Computed values

Within PBE+U, La2NiVO6 in P21/c is found to have a unit-cell parameter a of 5.585 angstrom, a b-axis lattice constant of 5.687 angstrom, a length of lattice vector c of 9.544 angstrom and an interaxial angle β in the conventional cell of 125.6 deg.

Within DFT (PBEsol), BiFeO₃ in #160 is found to have a unit-cell parameter a of 5.421 angstrom, a length of lattice vector c of 6.866 angstrom, a density ρ of 8.919 g cm⁻³, a mean NN distance of 1.987 angstrom, a smallest first-neighbour distance of oxygen of 1.915 angstrom and a longest O bond length in the first coordination shell of 1.970 angstrom. When BiFeO3 (R3c) is measured, the density is 8.38 g/cm³ (bulk).

Ti2VCN2 in P-3m1 was studied in DFT (PBE) (remark: doubtful), where its unit-cell parameter a equals 2.994 angstrom, its length of lattice vector c equals 7.324 angstrom, its density ρ equals 5.453 g cm⁻³ and its mean NN distance equals 2.109 angstrom.

Within DFT (PBEsol), Sn4S7Se in R3m is found to have a unit-cell parameter a of 7.385 angstrom, a length of lattice vector c of 17.88 angstrom, a density ρ of 4.590 g cm⁻³ and a mean NN distance of 2.580 angstrom.

Within DFT (PBEsol), HgZnSSe in R3m (-1% uniaxial strain along [0001]) is found to have a unit-cell parameter a of 4.084 angstrom, a length of lattice vector c of 19.75 angstrom, a density ρ of 6.581 g cm⁻³, a mean NN distance of 2.401 angstrom, a smallest first-neighbour distance of selenium of 2.471 angstrom and a longest Se bond length in the first coordination shell of 2.626 angstrom.

Within DFT (PBE), In₂ZrN₂S₂ in #187 (under an applied pressure of 8 GPa) is found to have a unit-cell parameter a of 3.505 angstrom, a length of lattice vector c of 11.20 angstrom, a density ρ of 5.758 g cm⁻³, a mean NN distance of 2.375 angstrom, a smallest first-neighbour distance of zirconium of 2.024 angstrom and a longest Zr bond length in the first coordination shell of 2.024 angstrom.

wurtzite ZnS in P63mc (-1% uniaxial strain along [11-20]) was studied in DFT (PBEsol), where its unit-cell parameter a equals 3.785 angstrom, its length of lattice vector c equals 6.224 angstrom, its density ρ equals 4.220 g cm⁻³, its mean NN distance equals 2.316 angstrom, its smallest first-neighbour distance of sulfur equals 2.316 angstrom and its longest S bond length in the first coordination shell equals 2.322 angstrom. In the lab, unstrained ZnS (wurtzite 2H, P63mc) shows a density of 4.09 g/cm³ (X-ray density). In the lab, unstrained ZnS (wurtzite, P63mc) shows a = 3.811, c = 6.234 Å (300 K).

InAlPAs in #25 (+1% uniaxial deformation along [100]) was studied in DFT (PBEsol), where its unit-cell parameter a equals 4.108 angstrom, its b-axis lattice constant equals 4.093 angstrom, its length of lattice vector c equals 5.742 angstrom, its density ρ equals 4.261 g cm⁻³, its mean NN distance equals 2.456 angstrom and its smallest first-neighbour distance of arsenic equals 2.461 angstrom.